| Formula | Symmetry | System | Theory | Result |
|---|---|---|---|---|
| W8Cu3Bi4LiO32 | No. 2 | - | HSE06 | computed band gap with SOC 2.03 eV; ρ_calc 7.80 g/cm^3; decomposition energy (negative if stable) 16 meV/atom |
| Mo6Gd3LaO24 | No. 1 | - | HSE06 | computed band gap with SOC 4.77 eV |
| Nb8Ti8InSb7O48 | No. 1 | - | r2SCANh | computed band gap with SOC 2.96 eV; ρ_calc 5.42 g/cm^3; decomposition energy (negative if stable) 29 meV/atom |
| MgCd7O8 | Cm | - | HSEsol | computed band gap with SOC 1.34 eV; ρ_calc 6.41 g/cm^3; decomposition energy (negative if stable) 69 meV/atom |
| Al8Ga2CuAgS16 | No. 119 | - | HSE06 | computed band gap with SOC 2.86 eV; ρ_calc 2.90 g/cm^3; decomposition energy (negative if stable) 31 meV/atom |
| Cu6Y18GeSi5S42 | No. 146 | - | r2SCANh | computed band gap with SOC 2.70 eV; ρ_calc 4.06 g/cm^3; decomposition energy (negative if stable) 0 meV/atom |
| Zn2Cd2TeSe3 | No. 5 | gap: G0W0, wavelength: 589, thickness: 500 | G₀W₀@r2SCAN (with r2SCAN's spin-orbit coupling added) | computed band gap with SOC 1.84 eV; computed band gap indirectness with SOC (E_dir − Eg) 0.00 eV |
| Y2Ga3Al3B8O24 | No. 1 | - | HSE06 | computed band gap with SOC 7.13 eV; ρ_calc 4.20 g/cm^3; decomposition energy (negative if stable) 5 meV/atom |
| YAl7Si16O40(O2)4 | P1 | - | HSE06 | computed band gap with SOC 5.44 eV |
| Nb8Gd7LaO32 | No. 5 | - | HSE06 | computed band gap with SOC 5.25 eV |
| Cs8Mg4CrO4(SeO4)7·24H2O | No. 1 | - | HSE06 | computed band gap with SOC 4.84 eV |
| Cu15AgSi8Se16S8 | No. 1 | - | r2SCANh | computed band gap with SOC 1.80 eV; ρ_calc 4.92 g/cm^3; decomposition energy (negative if stable) 29 meV/atom |
| Ag7Zn16InB8O32 | I-42m | - | r2SCANh | computed band gap with SOC 1.28 eV; ρ_calc 6.27 g/cm^3; decomposition energy (negative if stable) 115 meV/atom |
| Bi16O40S7Se | No. 1 | - | HSE06 | computed band gap with SOC 3.31 eV; ρ_calc 7.65 g/cm^3; decomposition energy (negative if stable) 111 meV/atom |
| Ga7SbSi8O28 | No. 1 | - | HSE06 | computed band gap with SOC 4.26 eV |
| Ti4Ca23SrO32 | No. 65 | - | r2SCANh | computed band gap with SOC 4.87 eV; ρ_calc 3.39 g/cm^3; decomposition energy (negative if stable) 27 meV/atom |
| Co7CdB16O32 | No. 5 | - | r2SCANh | computed band gap with SOC 3.19 eV; ρ_calc 4.51 g/cm^3; decomposition energy (negative if stable) 57 meV/atom |
| Sn16CdMg15O48 | No. 146 | - | r2SCANh | computed band gap with SOC 4.12 eV; ρ_calc 5.78 g/cm^3; decomposition energy (negative if stable) 16 meV/atom |
| K16TiSi7Se8S16 | Cm | - | HSE06 | computed band gap with SOC 2.95 eV |
| LuAl7C32N16H32Br24 | No. 5 | - | HSE06 | computed band gap with SOC 3.49 eV |
| CdHgCa14O16 | No. 123 | - | HSE06 | computed band gap with SOC 2.74 eV; ρ_calc 4.26 g/cm^3; decomposition energy (negative if stable) 22 meV/atom |
| Ga16Ge8SeS7 | No. 82 | - | r2SCANh | computed band gap with SOC 1.62 eV; ρ_calc 4.69 g/cm^3; decomposition energy (negative if stable) 9 meV/atom |
| Ga8Cd15PbAg8S32 | No. 1 | - | r2SCANh | computed band gap with SOC 1.96 eV; ρ_calc 4.76 g/cm^3; decomposition energy (negative if stable) 11 meV/atom |
| AgCu3Rh4(SO4)8 | C2/m | - | HSE06 | computed band gap with SOC 1.99 eV; ρ_calc 3.87 g/cm^3; decomposition energy (negative if stable) 36 meV/atom |